| formula | symmetry | method | result |
|---|---|---|---|
| pyrochlore Bi₂Sn₂O₇ | - | r2SCAN meta-GGA | bulk modulus 175 GPa |
| Ba3SbBO3 | P63/mmc | r2SCAN+rVV10 | net magnetic moment 0.00 μB/atom |